Simulation summary

Calculations on Rb2CdF4 (space group I4/mmm) (+1.6% biaxial strain in the (001) plane, other dimensions held) with SevenNet-0 (machine-learned potential) yield an energy relative to the unstrained cell of 2.446 meV/atom and a mean in-plane stress, positive in tension of 1.165 GPa.

With SCAN, we obtain for VRhSb (space group F-43m) (at 7.5 GPa) a net moment of 0.33 μB/atom.

Calculations on Be2SiGeP3Sb (space group P1) with MACE-MPA-0 (machine-learned potential) yield an energy of formation of -0.19 eV/atom.

Calculations on Al2Se5 (space group I4/m) (biaxially strained by +1% in the (001) plane) with PBEsol+D3(BJ)-ATM yield a static permittivity of 20.0.

Calculations on NbMo2Pt (space group Ama2) with DFT-PBEsol yield a density of states within about 0.2 eV of the Fermi level of 1.194 states/eV per atom, a shear modulus (Hill average) of 97.01 GPa, a Young's modulus (Hill average) of 259.0 GPa, a Poisson's ratio (Hill average) of 0.335, a longitudinal speed of sound in a polycrystal of 5.566 km/s and a transverse speed of sound in a polycrystal of 2.772 km/s.

Calculations on LiGaSe2 (space group P-4m2) with BEEF-vdW yield a mean electron mass of 0.17 m_e.

With r2SCAN+D3(BJ)+SOC, we obtain for ZrAuGe2 (space group P4/nmm) an energy of formation of -0.47 eV/atom.

Calculations on In4Al4PAs7 (space group R3m) with DFT (r2SCAN) yield a hole mass (harmonic mean over directions) of 0.231 m_e.

Calculations on Ti2GaC (space group R3m) with DFT-PBEsol yield a density of states within about 0.2 eV of the Fermi level of 0.323 states/eV per atom, a mean Fermi velocity of 4.374 10⁵ m/s, a shear modulus (Hill average) of 111.5 GPa, a Young's modulus (Hill average) of 267.7 GPa, an elastic constant C11 of 319.0 GPa and an elastic constant C12 of 76.50 GPa.

With HSE06+D3, we obtain for H4SnNCl3 (space group R3) a lowest optical phonon at the zone centre (negative if imaginary) of 49.02 cm⁻¹.

Calculations on WRuAl2 (space group Ama2) (keeping the WRuIr2 lattice) with HSE03+SOC (remark: doubtful) yield a density of states within about 0.2 eV of the Fermi level of 0.414 states/eV per atom.

With hybrid DFT (HSE06), we obtain for MoW2Ru9 (space group P-3m1) a volume of 13.8 Å³/atom.